Simulation summary

K2S3 (space group Cmc21) by HSE12 -> theoretical band gap 2.8 eV
Al2 Se3 (space group I4$_1$md) by r2SCAN -> bulk modulus 29 GPa
C$_2$H$_4$Sb$_4$ (space group Cc), at a pressure of 4.5 GPa by HSE06+D3(BJ) -> theoretical band gap 0.0 eV
Mg4SiGeO8 (space group F-43m), -1.5% biaxial strain in the (001) plane by rigid-ion Morse (force field) -> energy relative to the unstrained cell 4.202 meV/atom, mean in-plane stress, positive in tension -4.605 GPa
Cd5MgS5Te (space group P3m1) by HSE06 -> mean electron effective mass 0.17 electron masses
Hf2 Nb1 S8 Sn1 (space group P2/m) by optB88-vdW (remark: doubtful: it includes the strain energy of another functional's geometry) -> formation energy -1.3 eV per atom
Zr$_2$SnC MAX phase by LDA -> volume 17 Å³ per atom
C$_{14}$H$_{14}$F$_2$N$_2$OZn (space group P$\bar{1}$) by r2SCAN+D3(BJ) -> theoretical smallest direct gap 2.032 eV
ordered Rb$_{1.5}$KLi$_{0.5}$Sb (space group R$\bar{3}$m) by r2SCAN -> shear modulus (Hill average) 6.03 GPa, Young's modulus (Hill average) 15.70 GPa, elastic constant C11 28.46 GPa, elastic constant C12 9.71 GPa, elastic constant C13 2.32 GPa
Ag1 C2 Ge1 Mo4 (space group P$\bar{6}$m2) by HSE12s -> volume 13 Å³ per atom
HgSc2Zr (space group P4/mmm) by r2SCAN+rVV10 (remark: doubtful: it includes the strain energy of another functional's geometry) -> formation energy -0.3 eV per atom
Al1 Ge1 P1 (space group P3m1) by PBEsol -> onset of strong absorption (10 per μm) 2.161 eV, reflectance at 589 nm 38.61 %, refractive index at 589 nm 4.242, extinction coefficient at 589 nm 0.397, refractive index at 193 nm 1.084, extinction coefficient at 193 nm 2.629
Ca1 O2 (space group Fm$\bar{3}$m) by AM05 (remark: doubtful: it includes the strain energy of another functional's geometry) -> formation energy -1.2 eV per atom [expt.: Ca1 O2 (I4/mmm): formation enthalpy -659.4 kJ/mol (298 K)]
ordered Ta$_{0.5}$Nb$_{0.5}$Mo (space group Pmmm), (010) biaxial strain, ε$_∥$ = -3%, ε$_⊥$ = 0 by HSE06 -> theoretical band gap 0.0 eV
Ag7 Au1 (space group C2/m) by SevenNet-0 (machine-learned potential) -> shear modulus (Hill average) 14.70 GPa, Young's modulus (Hill average) 41.96 GPa, Poisson's ratio (Hill average) 0.427, longitudinal speed of sound in a polycrystal 3.244 km/s, transverse speed of sound in a polycrystal 1.160 km/s, elastic Debye temperature 149.5 K
Co1 Mn2 Si3 (space group Cmmm), +1.5% uniaxial strain parallel to [100] by r2SCAN -> lattice constant a 5.008 Å, lattice constant b 8.243 Å, lattice constant c 3.930 Å, density 5.181 g/cm³, mean distance to the nearest neighbour 2.413 Å, shortest distance from Co to its first shell of neighbours 2.411 Å
TaNbO (space group P4mm) by HSE06+D3(BJ) (remark: without LO-TO splitting) -> highest zone-center phonon frequency 505 cm⁻¹
Ca1 Cs1 H4 Rb1 (space group Cmcm) by PBEsol -> lattice constant a 6.350 Å, lattice constant b 14.91 Å, lattice constant c 6.348 Å, density 2.901 g/cm³, mean distance to the nearest neighbour 2.464 Å
SrZn4Sn (space group F-43m) by PET-OMAD-S (machine-learned potential) -> elastic constant C11 54.13 GPa, elastic constant C12 48.97 GPa, elastic constant C44 -9.11 GPa
C1 O2 (space group Pbcn), at a pressure of 4.5 GPa by r2SCAN+D3(BJ)-ATM -> mean electron effective mass 0.81 electron masses
Nb2 Re5 W1 (space group Imm2) by SCAN+rVV10 (remark: doubtful: it includes the strain energy of another functional's geometry) -> formation energy -0.1 eV per atom
O1 Ti1 Y3 (space group Pm$\bar{3}$m), at the lattice parameters of Y$_3$ZrO by r2SCAN+SOC -> density of states within about 0.2 eV of the Fermi level 0.824 states/eV per atom, largest spin moment on one atom 1.395 μB, largest orbital moment on one atom, in size 0.025 μB
Al8 Mo1 Ti3 (space group Cm) by PBEsol -> density of states within about 0.4 eV of the Fermi level 0.510 states/eV per atom
Fe1 Mn2 Ni3 (space group P4/mmm) by mBEEF -> net magnetic moment 1.9 μB per atom